hexagonal Ni2SnSb (P-6m2); DFT (r2SCAN); resistivity times mean free path along worst axis: 15.9 ×10⁻¹⁶ Ω m²
tetragonal KNa2O(OH) (I4mm); DFT (r2SCAN); energy above hull: 41 meV/atom; cohesive energy: 3.19 eV/atom; density: 2.47 g/cm³
orthorhombic RbAgUTe3 (Cmcm); r2SCAN+rVV10; nearest neighbours (Ag–Te): 2.76 Å; nearest neighbours (U–Te): 3.08 Å; nearest neighbours (Rb–Te): 3.65 Å
half-Heusler TiIrAs; DFT (r2SCAN); elastic constant (C11): 254 GPa; elastic constant (C12): 150 GPa; elastic constant (C44): 84.8 GPa